Task: estimate the DFT (PBEsol) result for a sheet of NiO.
Answer: density of states within about 0.4 eV of the Fermi level 0.886 states/eV per atom, spin polarisation near the Fermi level -41.06 % and largest spin moment on one atom 0.851 μB

Q: What does DFT (PBE) give for tetragonal ordered Ga₀.₄Al₀.₆As (I-4m2, no. 119) (ε_biax = +1.6% in the (001) plane)?
A: The hole mass (harmonic mean over directions) is 0.146 m_e, the energy relative to the unstrained cell is 3.779 meV/atom and the mean in-plane stress, positive in tension is 1.615 GPa.

Task: estimate the rev-vdW-DF2 result for monoclinic NbFeTe₄ (Pm, no. 6) (ε_biax = +1.5% in the (001) plane) (remark: doubtful).
Answer: energy relative to the unstrained cell 3.416 meV/atom

Q: What does SevenNet-0 (machine-learned potential) give for rhombohedral CdSnF₄ (R-3m, no. 166)?
A: The bulk modulus is 85 GPa.

Q: What does MACE-MPA-0 (machine-learned potential) give for rhombohedral Cu₂Mg₃O₅ (R-3m, no. 166)?
A: The lowest optical phonon at the zone centre (negative if imaginary) is -105.7 cm⁻¹.

Q: What does DFT (PBEsol) give for hexagonal Sn₃As₄ (P6₃/m, no. 176)?
A: The formation energy is 0.19 eV per atom.

Task: estimate the PET-MAD-S 1.6 (machine-learned potential) result for zincblende HfN.
Answer: energy relative to the rocksalt structure 250.2 meV/atom

Q: What does HSEsol give for rhombohedral BiSbTe₃ (R3m, no. 160)?
A: The calculated band gap is 0.26 eV.